Computed values

Compound & System & Functional & Remark & Average transverse effective charge Z*T of Nb [e] & Average transverse effective charge Z*T of Hf [e] & Average transverse effective charge Z*T of Zr [e] & Average transverse effective charge Z*T of Mg [e] & Average transverse effective charge Z*T of O [e] \\
\hline
tetragonal (P42/nmc) Hf0.5Zr0.5O2 with Mg on 6.25% of the cation sites and Nb on 12.5% of the cation sites & stress-free, one quasi-random Hf13Zr13Nb4Mg2O64 cell & r2SCAN+rVV10 & the tetragonal cell is distorted, and is tetragonal only on average & 6.23 & 5.32 & 5.38 & 2.34 & -2.64 \\